AuTiZr2 [P4/mmm] by HSE06 (remark: without LO-TO splitting) -> top optical phonon 242 cm⁻¹
RbLaPbF6 [P3], on the lattice of CsLaPbF6 by PBEsol (remark: without LO-TO splitting) -> top optical phonon 371 cm⁻¹
Ca4GeTe5 [I4/mmm] by PET-OMAD-S (machine-learned potential) (remark: without LO-TO splitting) -> top optical phonon 188 cm⁻¹
Br3Ca3P [Pm-3m] by PET-OMAD-S (machine-learned potential) (remark: without LO-TO splitting) -> top optical phonon 222 cm⁻¹
AsBaF [Cmcm], -1% biaxial strain parallel to (001) by PET-MAD-S 1.6 (machine-learned potential) (remark: without LO-TO splitting) -> top optical phonon 251 cm⁻¹
AgHf2W [P4/mmm] by PBEsol (remark: without LO-TO splitting) -> top optical phonon 169 cm⁻¹
BaGa4La [P6/mmm] by PET-OMat-S (machine-learned potential) (remark: without LO-TO splitting) -> top optical phonon 211 cm⁻¹
GeHgS [P3m1] by PBEsol (remark: without LO-TO splitting) -> top optical phonon 257 cm⁻¹
TiAlC2 [P-6m2] by PET-OMat-S (machine-learned potential) (remark: without LO-TO splitting) -> top optical phonon 656 cm⁻¹
Al2AuNiTi2 [P-6m2] by PET-OMat-S (machine-learned potential) (remark: without LO-TO splitting) -> top optical phonon 341 cm⁻¹
orthorhombic beta-AlLiO2 by MACE-MPA-0 (machine-learned potential) (remark: without LO-TO splitting) -> top optical phonon 787 cm⁻¹
GeLaPRu2 [I4mm] by SevenNet-0 (machine-learned potential) (remark: without LO-TO splitting) -> top optical phonon 350 cm⁻¹
BiF6Ga [R-3], +0.5% biaxial strain parallel to (11-20) by r2SCAN (remark: without LO-TO splitting) -> top optical phonon 582 cm⁻¹
InMg2SnSr [I4mm], [110]–[001] shear strain: +1.8% by PET-OMAD-S (machine-learned potential) (remark: without LO-TO splitting) -> top optical phonon 231 cm⁻¹
CdZn4O5 [C2/m] by PBEsol (remark: without LO-TO splitting) -> top optical phonon 492 cm⁻¹
Cd2SSe [I41/amd], -1.5% biaxial strain in the (001) plane by CHGNet 0.3.0 (machine-learned potential) (remark: without LO-TO splitting) -> top optical phonon 142 cm⁻¹
BaIPtSr [P21/m] by MACE-MPA-0 (machine-learned potential) (remark: without LO-TO splitting) -> top optical phonon 112 cm⁻¹
YScCuIn [F-43m] by SevenNet-l3i5 (machine-learned potential) (remark: without LO-TO splitting) -> top optical phonon 152 cm⁻¹
AlIn2Pd9 [Immm], +2.4% biaxial strain parallel to (001) by PET-MAD-S 1.6 (machine-learned potential) (remark: without LO-TO splitting) -> top optical phonon 228 cm⁻¹
2H delafossite CuO2Y, uniaxial strain ∥ [0001]: -1.6% by r2SCAN (remark: without LO-TO splitting) -> top optical phonon 754 cm⁻¹
Au6CdPd [I4/mmm], under an applied pressure of 4 GPa by PET-OMat-S (machine-learned potential) (remark: without LO-TO splitting) -> top optical phonon 160 cm⁻¹
BaPdZn2 [R-3m], +3.6% biaxial strain in (0001), no Poisson relaxation by optB88-vdW (remark: without LO-TO splitting) -> top optical phonon 168 cm⁻¹
ordered RbNaSe0.5Te0.5 [P4mm], at the lattice parameters of K2Na2SeTe by PBEsol (remark: without LO-TO splitting) -> top optical phonon 200 cm⁻¹
BaY2S2Se2 [Cccm] by PBEsol (remark: without LO-TO splitting) -> top optical phonon 315 cm⁻¹